Simulation summary

In experiments on Ga2O3 (C2/m), the electron affinity is 4 eV.
Task: estimate the rev-vdW-DF2 result for the (001) beta-Ga2O3 surface (space group C2/m) (film thickness 5.6 Å).
Answer: electron affinity (EA) 5.5 eV

Task: estimate the DFT (PBEsol) result for the (10-10) surface of SiC (space group P63/mmc) (9.9 Å film).
Answer: N(E) within ~0.2 eV of EF 0.436 states/eV per atom

In experiments on ZrO2 (tetragonal, P42/nmc), the smallest direct gap is 5.87 eV (film, nanostructure, 5 nm layers in Al2O3 nanolaminate, Al2O3 absorption subtracted, optical transmission and reflection).
Task: estimate the HSE06@PBE result for the (100) t-ZrO2 surface (film thickness 9.0 Å).
Answer: calculated smallest valence-to-conduction band gap at the same k-point 4.965 eV

Q: What does DFT (PBEsol) give for the (010) surface of TlVO3 (space group Pbcm) (5.5 Å film)?
A: The surface energy γ is 0.2 J m⁻².

Task: estimate the PET-MAD-S 1.6 (machine-learned potential) result for the (10-10) surface of VMoN2 (space group P-3m1) (7.2 Å film).
Answer: surface energy γ 2.3 J m⁻²

Q: What does hybrid DFT (HSE06) give for cubic SnCs4Te4 (space group P-43m)?
A: The calculated electronic band gap is 2.1 eV.

Q: What does r²SCAN+D3(BJ) give for an isolated sheet of trigonal SiSSe (space group P3m1) (2L)?
A: The calculated smallest valence-to-conduction band gap at the same k-point is 1.569 eV.

Q: What does DFT (r2SCAN) give for the (110) fluorite-type Al2Pt surface (space group Fm-3m) (film thickness 10.4 Å)?
A: The surface energy γ is 1.5 J m⁻².

Q: What does DFT (PBEsol) give for the (100) surface of β-MnO2 (space group P42/mnm) (8.9 Å film) (remark: not the ground state; doubtful: it includes the strain energy of another functional's geometry)?
A: The surface energy γ is 1.1 J m⁻².

Task: estimate the DFT (PBEsol) result for a slab model of the (010) surface of TiSi (thickness ~12 Å, Ta replacing the outermost Ti atoms).
Answer: average nearest-neighbour interatomic distance 2.623 Å, thickness between the outermost atoms 10.47 Å and shortest interatomic distance between a substituted site and the remainder of the film 2.623 Å

Q: What does PET-OMat-S+D3(BJ) (machine-learned potential) give for PbSnI4 (space group P2/m)?
A: The lowest optical phonon frequency at Γ (imaginary shown as negative) is 28.53 1/cm.

Task: estimate the DFT (PBEsol) result for SrCa (space group P4/mmm).
Answer: cell volume per atom 44 Å³ per atom

Task: estimate the DFT (r2SCAN) result for the H_i× defect in trigonal ordered Sn0.25Ge0.75 (space group P3m1) (calculated in a cell of 36 atoms).
Answer: maximum host-atom displacement 0.450 Å

Q: What does PET-OMat-S+D3(BJ) (machine-learned potential) give for Pb substituting for In in InGaSe2 (space group P-6m2) (1 in 8)?
A: The substitution energy E_sub is 1.1 eV.

Task: estimate the PET-MAD-S 1.6+D3(BJ) (machine-learned potential) result for a sheet of SnSSe (space group P63mc) (4 layers).
Answer: energy of cleavage 0.3 J m⁻²

Task: estimate the HSE06@PBE result for the (11-20) rhombohedral ZnPbS2 surface (space group R3m) (film thickness 3.9 Å).
Answer: calculated electronic band gap 2.9 eV